First-principles data

Compound; Space group; System; Functional; Remark; E − E(C2/m) [meV/atom]
AgBO2; I-42d; -; RPA@r2SCAN; -; 52.92
MoAs2; C2/m; started as C2; LDA; doubtful: it includes the strain energy of another functional's geometry; 0.01
AsBeCs; P4/nmm; -; LDA; doubtful: it includes the strain energy of another functional's geometry; 86.95
alpha-Ga2O3; R-3c; -; r2SCAN; -; 17.78
SSeSi; Cmmm; -; rev-vdW-DF2; -; -2.09
GaNbO4; P2/c; -; optB88-vdW; doubtful: it includes the strain energy of another functional's geometry; -13.56
AgBiO2; R-3m; -; PBEsol; -; 29.28